First-principles data

r²SCAN+rVV10+SOC run on BaAuZn2Ga (I4mm) finished: density of states within about 0.2 eV of the Fermi level = 0.484 states/eV per atom
DFT-LDA run on TiAg2In (P4mm) finished: volume = 17.0 Å³ per atom